We ran r2SCAN+rVV10 on Pnma SrY2O4(001) covered by Fm-3m PrH2(111) (remark: this method failed a lab check: work of separation) and found that its interface separation energy is 0.92 J/m².